Simulation summary

According to r2SCAN+rVV10, the etch step (*Ge)Ge(OH)3 + H(g) → *Ge• + GeH(OH)3(g) (H• breaking the last Ge-Ge back bond) on Ge(111) with one H on each top Ge atom (1.25 nm² supercell) (remark: not checked against measurements) has a ΔEr from isolated reactants to desorbed products of -0.85 eV, a reaction energy to the adsorbed products, referenced to the separated reactants, excluding desorption of -1.19 eV and a desorption energy of the product molecule of 0.35 eV.
At the rev-vdW-DF2 level, the reaction Si3H8* → SiH3SiH2SiH2* + H* on Co/Si-terminated CoSi(100) precovered with 1.3 iPr-amd per nm² (1.56 nm² cell, iPr-amd: N,N'-diisopropylacetamidinate) (remark: not checked against measurements; an adsorbate has partly split; an adsorbed state may be short-lived; it may split as it lands) shows a ΔE_rxn (species adsorbed separately) of 0.04 eV.